| Crystal | Space group | System | Theory | Result |
|---|---|---|---|---|
| MgNi2Ga | #123 | - | LDA | electronic density of states near the Fermi level (within about 0.4 eV) 0.531 states/eV per atom |
| Sc2CuGeO5 | #156 | - | revTPSS | magnetic moment 0.10 μB per atom |
| Mg3HfTi2Ag6 | #65 | -1% axial strain in the [100] direction | r2SCAN | unit-cell parameter a 4.304 Å; b-axis length 13.01 Å; c-axis length 7.694 Å; ρ 7.668 g/cc; ⟨dNN⟩ 2.867 Å; shortest bond length from Mg to its first coordination sphere 2.858 Å |
| C8H20AsLiO4 | #15 | external pressure of 3 GPa | rVV10 | volume per atom 7.6 Å^3/atom |